Simulation summary

Task: estimate the DFT-HSE06 result for ZrTaPd10 (C2/m).
Answer: volume 15 Å³ per atom